We ran hybrid DFT (HSE06) on aluminum-site erbium in ordered In0.25Al0.75P [P-43m] (ordered phase of the alloy) and found that its shortest Er–P separation, defect charge 0 is 2.65 Å and its displacement of Er from the lattice site in charge state 0 is 0.02 Å.